Computed values

| crystal | space group | system | functional | remark | result |
|---|---|---|---|---|---|
| porous organosilica glass (SiCOH) with Me/Si = 2/3 (simulation cell: Si27C18O45H54) | - | reaction Si-CH3 + H2O → Si-OH + CH4 of one molecule with one Si-CH3 bond, one representative site, d(Si–C) = 1.84 Å, attacked Si bound to 3 O + 1 C, leaving C to 3 H + 1 Si, ∠Si–C–X = 110°, 111°, 111° | rev-vdW-DF2 on r2SCAN+rVV10 geometries | not checked against measurements; the glass is a bond-switching model | pre-reactive complex energy relative to the separated reactants (free molecule and empty glass) -0.44 eV |
| the gas-phase ligand exchange NbF5 + SiH2I2 → NbF4I + SiH2FI | - | - | ωB97X-D3(BJ) | - | S(TS) − S(separated reactants) at 298 K and 1 bar on the singlet spin surface -170.5 J/(mol K); change in zero-point energy on going from the free reactants to the singlet transition state 3.1 kJ/mol |
| GaP | - | F_P center | HSE | - | closest fluorine–gallium distance, charge state +2 2.06 angstrom; off-centre displacement of the F atom at charge +2 0.65 angstrom; closest fluorine–gallium distance, charge state 0 2.02 angstrom; off-centre displacement of the F atom at charge 0 1.08 angstrom |
| chlorine transfer to the surface (SiH2Cl2* → SiH2Cl* + Cl*) on Si-terminated CoSi2(111) with an initial Si adatom density of 16.1 nm⁻² | - | 1.12 nm² of surface per periodic cell | RPBE//rev-vdW-DF2 | the clean surface was searched harder than the layer; it binds differently on the clean surface | transition-state energy relative to that on the clean surface, both referenced to the gas phase -0.02 eV |
| Hf2CuGe4 | Cmcm | r2SCAN structure, axes c < a < b | PBEsol + Boltzmann transport with a constant mean free path | the same calculation in r2SCAN missed its lab check; a component's sign depends on the scattering that is assumed; so anisotropic that a polycrystal's value can lie far from the mean | low-field Hall coefficient R_0 for H ∥ a at T = 295 K 11.8 ×10⁻¹⁰ m³/C; ordinary R_H at 295 K (H ∥ b, low-field limit, negative if electron-like) 2.39 ×10⁻¹⁰ m³/C; ordinary Hall coefficient R_0 in the low-field limit (T = 295 K, H ∥ c, negative for electrons) 10.6 ×10⁻¹⁰ m³/C; 295 K ordinary Hall coeff. (low field, avg. over directions, − for electrons, + for holes) 8.28 ×10⁻¹⁰ m³/C |
| O_i in a-In-Ga-Zn-O (In:Ga:Zn = 1:4:1) | - | at a site where it rests at charge 0 as a peroxide ion, with O bonded to Ga at 1.85 Å, and O bonded to Ga at 1.87 Å, Ga at 2.26 Å | r²SCAN | a learned potential made the glass; not checked against measurements, and a related check on crystals missed; the RPA puts such levels lower in energy; one site in one model; includes a lasting rearrangement of the glass | transition level (2−/0) below E_c 1.23 eV |
| polar orthorhombic (Pca21) HfO2 with V on 12.5% of the cation sites and compensating vacancies on 3.12% of the cation sites | - | stress-free, one quasi-random Hf27V4O64 cell, uniform polarization reversal with the polar and spacer layers swapping roles | r2SCAN+rVV10 | this method missed its lab check; real films switch at far lower fields | intrinsic coercive field from the maximum slope of the switching path, forward 12.9 MV/cm; intrinsic coercive field from the maximum slope of the switching path, backward 10.1 MV/cm |
| gas-phase dissociation GaH3⁺ (in loosely held pieces) → GaH2⁺ + H | - | - | ωB97M-V//ωB97X-D3(BJ) | not checked against measurements | reaction energy for dissociation at 0 K 0.12 eV |
| B4C | No. 8 | Zn_i center | r2SCAN with HSE06 band edges | a lower state may be missing | zero-phonon line for hole capture in charge state 0 1.91 eV; structural relaxation energy after a defect of charge 0 captures a hole 1.02 eV; full width at half maximum of the emission band at 300 K for hole capture at charge 0 0.62 eV |
| a-GaZnO (Ga:Zn = 1:5) | - | O vacancy holding one H (charge 0; as H on metal; the missing O was bonded to 4 Zn; nearest metals Zn at 1.9 Å, Zn at 1.9 Å, Zn at 1.9 Å, Zn at 2.7 Å and Zn at 2.9 Å) | HSE06 on r2SCAN geometries | not checked against measurements; a learned potential made the glass; it may ionize in a larger cell; this form is never the stable one in HSE06 | second-moment width √M_2 of the full In, Ga and H ESR hyperfine envelope 2.8 mT; square root of the second central moment of the full EPR spectrum due to In, Ga and H hyperfine interactions without the nucleus contributing most 2.1 mT; spin PR (fraction of the ~150-atom supercell) 0.049 |
| perovskite SrTiO3 with 2 Y for Sr and 2 Al for Ti in 8 formula units | - | one quasi-random cell, stress-free | HSE06 on r2SCAN+rVV10 geometries | not checked against measurements | ΔE vs. 0.75 SrTiO3 (perovskite) + 0.25 YAlO3 (perovskite) 171.7 meV per formula unit |
| aqueous Si-Si bond oxidation reaction Si(SiH3)2(OH)-SiH3 + H2O2 (cluster model of silicon) | - | 1 M etchant, +2 explicit H2O, multi-step oxidation | r2SCAN-D4/SMD//B3LYP-D4 | this method missed its lab check | Δ‡G at 25 °C (greatest increase from the reactants or any preceding local minimum) 74.2 kJ/mol; log10 k (Eyring, per bond, k in s⁻¹, 25 °C, 1 M etchant) -0.2 |
| the reaction CO2* → CO* + O* on Al-terminated Al3Ta(110) | - | - | optB88-vdW//rev-vdW-DF2 | not checked against measurements | ΔE_rxn (species adsorbed separately) -0.84 eV |
| Mg2Rh | I4/mmm | - | GGA-PBEsol | not checked against measurements | ρλ along the a axis at constant λ 14.5 ×10⁻¹⁶ Ω m²; ρ₀λ product along c (constant mean free path approximation) 10.8 ×10⁻¹⁶ Ω m²; orientation-averaged ρ₀λ figure of merit in the constant-mean-free-path approximation 13.0 ×10⁻¹⁶ Ω m² |
| SiO2 | - | O primary knock-on atom (PKA), α-quartz form, 0 K, 180-atom system, knock-on in the [0.45 0.55 -1 -0.62] direction of an atom with 2 bonded Si neighbours, aimed 48° away from one, initial line of flight missing the O site 4.5 Å ahead by 0.6 Å | r2SCAN molecular dynamics | - | highest kinetic energy reached by any atom except the primary knock-on atom after a recoil of 11.9 eV 1.3 eV; highest kinetic energy reached by any atom except the primary knock-on atom after a recoil of 14.3 eV 1.5 eV; highest kinetic energy reached by any atom except the primary knock-on atom after a recoil of 17.2 eV 1.9 eV; highest kinetic energy reached by any atom except the primary knock-on atom after a recoil of 20.6 eV 2.3 eV; highest kinetic energy reached by any atom except the primary knock-on atom after a recoil of 22.6 eV 2.4 eV; highest kinetic energy reached by any atom except the primary knock-on atom after a recoil of 24.8 eV 3.7 eV |
| gaseous Rh(SiClF2)(CO)2 | - | - | ωB97X-D3(BJ) | - | dipole moment 4.35 D |
| gas-phase dissociative ionization e⁻ + AlMe(OAc) → Al(OAc) + CH3⁺ + 2 e⁻ | - | - | CCSD(T)//ωB97X-D3(BJ) | not checked against measurements | reaction threshold energy from thermochemistry at 0 K 11.64 eV |
| bare Cu(111) | - | reaction Ru(EtCp)(NC4H4) → C11H12NRu* + H* (by C-H scission; Ru(EtCp)(NC4H4) = (ethylcyclopentadienyl)(pyrrolyl)ruthenium), 0.88 nm² cell | RPBE//r2SCAN+rVV10 | not checked against measurements | ΔE_r for forming the adsorbed products from the non-interacting reactants, with the surface annealed 1.29 eV |
| monoclinic HfO2 | No. 14 | B_i center, total spin moment of 0 μB in the +1 charge state and 1 μB in the 0 charge state | r²SCAN | one charge is never the lowest (negative U); the host also self-traps holes; from an extrapolated curve; such barriers missed their lab check, and real ones can be far lower | activation barrier for capture of a hole at charge 0, Marcus model 1.89 eV |
| gaseous Hf(MeCp)Me3 | - | - | PBE0-D3(BJ) | - | dipole moment 1.63 D; E(HOMO) -6.93 eV; calculated HOMO–LUMO gap 6.39 eV; zero-point energy (ZPE) 561.5 kJ/mol; absolute entropy at 298 K (standard state) 512 J/(mol K); harmonic ν̃ of the most intense IR band 498 cm-1 |
| ZnO | - | C_O center, charge +1, spin 3/2, about C3v symmetry, nucleus: O with 4 Zn at 1.94 to 1.99 Å, 3.22 Å from the atom with the most spin, mean of 3 alike | r2SCAN on HSE06 geometries | this charge is never the stable one; in a test radical the isotropic part was over 25% off the all-electron value | ¹⁷O isotropic hyperfine coupling constant -4.80 MHz; ¹⁷O dipolar hyperfine coupling T (A∥ = a_iso + 2T) -3.04 MHz |
| V_Ge near the fully strained Si0.75Ge0.25/Si(001) heterointerface | - | 7.6 Å from interface 1 on the Si0.75Ge0.25 side, at a site with 2 Ge and 2 Si nearest neighbours | HSE | one site in one model; this method missed its lab check | effective correlation energy U_eff at charge state +1 0.08 eV; effective correlation energy U_eff at charge state 0 0.58 eV |
| an isolated pair of neutral Kr and Ag atoms | - | lowest electronic state found, spin-unrestricted | scalar-relativistic r2SCAN | - | net number of unpaired electrons at 2.4 Å 1; net number of unpaired electrons at 2.6 Å 1; net number of unpaired electrons at 2.8 Å 1; net number of unpaired electrons at 3 Å 1 |
| pre-reaction complex of the gas-phase ligand exchange Rh(CH2CHCH2)(CO)2 + Al(CH3)3 → Rh(CH3)(CO)2 + Al(CH2CHCH2)(CH3)2 | - | singlet spin state | ωB97X-D3(BJ) | - | length of the Rh–C bond that is cleaved in the reaction 2.16 angstrom; Mayer bond index of the Rh-C bond that the reaction cleaves 1.68; length of the Al–C bond that is cleaved in the reaction 1.98 angstrom; Mayer bond index of the Al-C bond that the reaction cleaves 1.06; Rh–C separation for the bond created by the reaction 3.55 angstrom; Mayer bond order (MBO) of the Rh–C bond created during the reaction 0.00 |